Simulation summary

| compound | system | functional | remark | result |
|---|---|---|---|---|
| rhombohedral BaTiO3(11-20)/antifluorite K2Te(110) stack | - | r2SCAN+rVV10 with HSE06 band edges | - | E_v(BaTiO3) - E_v(K2Te) -2.32 eV; E_c(BaTiO3) - E_c(K2Te) -1.44 eV |
| monoclinic Nb2O5(001)/wurtz-stannite Cu2MgSiS4(010) stack | - | r2SCAN+rVV10 with HSE06 band edges | - | E_v(Nb2O5) - E_v(Cu2MgSiS4) -2.72 eV; E_c(Nb2O5) - E_c(Cu2MgSiS4) -1.72 eV |
| Pt5Ga3 on top of SiGe(110) | - | DFT-r2SCAN | - | specific interfacial energy -0.22 J m⁻² |
| Cmcm TiSi2(021) on F-43m CdSe(110) | - | r2SCAN+rVV10 with HSE06 band edges | this method failed a lab check: a barrier's change between two metals on one substrate | electron barrier height -0.27 eV; hole barrier height 1.66 eV |
| orthorhombic Fe3Al2Si4(001) on tetragonal LuVO4(100) | - | r2SCAN+rVV10 with HSE06 band edges | this method failed a lab check: a barrier's change between two metals on one substrate | electron barrier height 0.45 eV; hole barrier height 3.97 eV |
| tetragonal CaHCl(001) on rhombohedral KLaO2(10-14) | - | r2SCAN+rVV10 | - | work of separation (WoS) 0.35 J m⁻²; minimum atom–atom distance between film and substrate 3.13 angstrom; interface dipole Δ 0.34 eV |
| Ir(001) on a MoO3(100) (molybdite structure) substrate | - | r2SCAN+rVV10 with HSE06 band edges | - | electron barrier height 0.38 eV |
| substitutional Al impurity (Ge or Si site) at the SiO2/Si0.75Ge0.25(001) interface | areal density 1.66 × 10¹⁴ cm⁻² | DFT-r2SCAN | includes band bending; an idealized interface; this method failed its lab check | electron potential energy step due to the dopant, SiO2 side minus Si0.75Ge0.25 side 0.77 eV |
| Pbcn W2C(010) on P3221 SiO2(10-10) | - | r2SCAN+rVV10 with HSE06 band edges | this method failed a lab check: a barrier's change between two metals on one substrate | electron barrier height 2.76 eV; hole barrier height 5.10 eV |
| B2 ErMg(100) on orthorhombic MgTi2O5(001) | - | r2SCAN+rVV10 with HSE06 band edges | this method failed a lab check: a barrier's change between two metals on one substrate; 4f levels left out | electron barrier height 0.44 eV; hole barrier height 4.01 eV |
| tetragonal AlInAs2(112) [zincblende (110)]/tetragonal InGaP2(112) [zincblende (110)] stack, lattice match 2 | - | r2SCAN+rVV10 with HSE06 band edges | not checked against measurements | E_v(AlInAs2) - E_v(InGaP2) 0.27 eV; E_c(AlInAs2) - E_c(InGaP2) -0.11 eV |
| AuCu3-type TmIn3(100) on cubic Bi4Si3O12(100) | - | r2SCAN+rVV10 | - | minimum atom–atom distance between film and substrate 1.99 angstrom; interface dipole Δ -1.12 eV |
| cubic CoSi2(111) on orthorhombic InVO4(010) | - | r2SCAN+rVV10 with HSE06 band edges | this method failed a lab check: a barrier's change between two metals on one substrate | electron barrier height 1.90 eV; hole barrier height 2.75 eV |
| tetragonal TeO2(101) on hexagonal perovskite Ba5Ta4O15(0001) | - | r2SCAN+rVV10 | - | work of separation (WoS) 0.58 J m⁻²; minimum atom–atom distance between film and substrate 1.95 angstrom; interface dipole Δ 0.82 eV |
| Cmcm CaAg(010) on Fddd TiSi2(001) | - | r2SCAN+rVV10 | - | work of separation (WoS) 1.55 J m⁻²; minimum atom–atom distance between film and substrate 2.67 angstrom; Φ(CaAg) − Φ(TiSi2) -1.05 eV |
| O in an interstitial site at the interface between NiSi(001) and the Si(001) substrate | areal density 1.12 × 10¹⁴ cm⁻² | DFT-r2SCAN | another sort of site lies lower; an idealized interface; this method failed its lab check | n-SBH shift relative to the undoped interface 0.01 eV |